Within PET-OMat-S (machine-learned potential), Ba1 Ru2 S1 Sb2 (space group P4/mmm, tetragonal) is found to have a ΔE_f of -0.33 eV/atom.

Within PBEsol, Mo1 N3 Ti2 (space group Immm, orthorhombic) is found to have a ΔE_f of -1.44 eV/atom.

Mo4 S7 Se1 (space group Cm, monoclinic) was studied in PBE (remark: doubtful: it includes the strain energy of another functional's geometry), where its ΔE_f equals -0.86 eV/atom.

Within TPSS, In3 O6 Sc1 (space group R-3, rhombohedral) (remark: doubtful: it includes the strain energy of another functional's geometry) is found to have a ΔE_f of -2.11 eV/atom.

Within PBE+D3(BJ), 6H-germanium carbide (relaxed from P63mc) is found to have a ΔE_f of 0.34 eV/atom.

Within PBE, In1 O6 Sc2 Y1 (space group Cm, monoclinic) (remark: doubtful: it includes the strain energy of another functional's geometry) is found to have a ΔE_f of -2.96 eV/atom.

Within PBE, Al1 Bi1 O6 Sc1 Y1 (space group R3, rhombohedral) is found to have a ΔE_f of -2.68 eV/atom.

In the lab, NbN (hexagonal) shows a formation enthalpy of -55.9 kcal/mol (298 K). delta′-niobium(III) nitride was studied in LAK, where its ΔE_f equals -1.26 eV/atom.

Cd2SbNbAs4 (space group Pmm2) was studied in revTPSS, where its ΔE_f equals 0.14 eV/atom.

Within MACE-MPA-0 (machine-learned potential), Bi2 O6 Pb1 Zn1 (space group R3, rhombohedral) is found to have a ΔE_f of -1.28 eV/atom.

Within PBE, Cr1 O2 Pb1 (space group P4/mmm, tetragonal) is found to have a ΔE_f of -1.20 eV/atom.

Within LDA, B2 Ga1 N2 P1 (space group P3m1, trigonal) is found to have a ΔE_f of -0.61 eV/atom.

K1 Li1 O6 Ta2 (space group R3, rhombohedral) was studied in PBE, where its ΔE_f equals -2.64 eV/atom.

As3 In7 P4 (space group Cm, monoclinic) was studied in r2SCAN (remark: doubtful: it includes the strain energy of another functional's geometry), where its ΔE_f equals -0.37 eV/atom.

In experiments on VO2 (α), the formation enthalpy is -715.5 kJ/mol (298 K). CaCl2-type VO2 (space group Pnnm) was studied in PBEsol, where its ΔE_f equals -2.47 eV/atom.

Hg1 O2 Se1 Zr1 (space group P4/mmm, tetragonal) was studied in LDA, where its ΔE_f equals -1.92 eV/atom.

Within PBE, Al1 In2 P5 Sb2 (space group Cm, monoclinic) (remark: doubtful: it includes the strain energy of another functional's geometry) is found to have a ΔE_f of 0.03 eV/atom.

Within rev-vdW-DF2, MnBi2S4 (space group R-3m) is found to have a ΔE_f of -0.48 eV/atom.

As1 B1 Cr2 Dy1 (space group Cmcm, orthorhombic) was studied in PBE, where its ΔE_f equals -0.32 eV/atom.

Ge1 O4 Te1 (space group Cmmm, orthorhombic) was studied in PBEsol, where its ΔE_f equals -1.24 eV/atom.

Bi1 O6 Pb2 V1 (space group P4/mmm, tetragonal) was studied in PBE (remark: not the ground state; doubtful: it includes the strain energy of another functional's geometry), where its ΔE_f equals -1.29 eV/atom.

As3 Ga2 P1 Sb2 (space group Cm, monoclinic) was studied in SevenNet-0 (machine-learned potential), where its ΔE_f equals -0.09 eV/atom.

Experimentally, P3N5 (phase not stated) has a formation enthalpy of -71.4 kcal/mol (relative to white phosphorus). Within AM05, gamma-phosphorus(V) nitride (space group Imm2, orthorhombic) (remark: doubtful: it includes the strain energy of another functional's geometry) is found to have a ΔE_f of -0.31 eV/atom.

Within BLYP+D3, Al1 As2 Ga2 Sb1 (space group Imm2, orthorhombic) (remark: doubtful: it includes the strain energy of another functional's geometry) is found to have a ΔE_f of -0.44 eV/atom.